Task: estimate the MS-PBEl result for SrCu3Si [P4/nmm] (remark: doubtful: it includes the strain energy of another functional's geometry).
Answer: E_f -0.14 eV atom⁻¹

Q: What does HSE06 give for Rb2Cu2SSe [Amm2]?
A: The calculated density is 3.474 g/cm3, the average nearest-neighbor distance is 2.597 Å, the a is 5.109 Å, the unit cell dimension b is 5.133 Å, the c-axis lattice parameter is 14.91 Å and the Rb–neighbour distance averaged over the 9 closest atoms is 3.613 Å.

Q: What does r2SCAN give for Cd2Ti4SiC [P2/c] (2 + 2 superlattice)?
A: The C–neighbour distance averaged over the 6 closest atoms is 2.125 Å and the Si–neighbour distance averaged over the 6 closest atoms is 2.443 Å.

Task: estimate the r2SCAN result for Ba2La2Cu2Se3S3 [P-1] (2 + 2 superlattice).
Answer: mean atomic volume 27.9 Å3/atom

Q: What does PBEsol give for TiPdNiAl [F-43m]?
A: The density of states N(E) averaged over approximately EF ± 0.4 eV is 0.775 states/eV per atom.

Task: estimate the HSE06 result for TaMoVCrC2 [Pm] (2 + 2 superlattice).
Answer: E_f -0.19 eV atom⁻¹

Task: estimate the PBEsol result for CsScO2 [R-3m].
Answer: mean atomic volume 15.8 Å3/atom

Q: What does PBEsol give for MoWAl10 [P321] (2 + 2 superlattice)?
A: The Debye temperature from elastic constants is 599.1 K.